Calculated properties

Formula	Symmetry	Method	Surface energy [J m⁻²]
KTeO₃ (100) surface	I4	DFT-r2SCAN	0.35